Simulation summary

hybrid DFT (HSE06) gives the point defect Br_I (site 2 of 2) in I₆K₂ScTl (space group R3, #146) (1 in 24) a lattice parameter a of 8.526 Å, a length of lattice vector c of 21.82 Å, an average distance from the impurity site to its closest neighbour of 2.647 Å and a per-atom volume change ΔV/V0 of -0.723 %.
DFT (PBEsol) gives the (100) surface of LaRuAsO (space group P4/nmm) (8.2 Å film) a mean density of states in a window of roughly ±0.2 eV centred on EF of 0.481 states/eV per atom.